Computed values

Q: What does r2SCAN meta-GGA give for trigonal Sn2Pb3MgS6 (P3m1)?
A: The volume is 24.4 Å³/atom.